First-principles data

With r2SCAN, we obtain for LaO₆SbTi (P312, #149) an elastic constant (C11) of 267 GPa, an elastic constant (C12) of 133 GPa, an elastic constant (C13) of 96.0 GPa, an elastic constant (C33) of 172 GPa, an elastic constant (C44) of 56.3 GPa and an elastic constant (C15) of 25.3 GPa.
With r²SCAN + spin-orbit coupling, we obtain for holes in BaCa2In6O12 (P-6) (remark: The holes are so heavy that they may hop rather than move in bands, which the calculation assumes) a Seebeck coefficient at 600 K (doping 1e+18 per cm³) of 839 μV/K, a Seebeck coefficient at 600 K (doping 1e+19 per cm³) of 641 μV/K, a Seebeck coefficient at 600 K (doping 1e+20 per cm³) of 443 μV/K and a Seebeck coefficient at 600 K (doping 1e+21 per cm³) of 247 μV/K.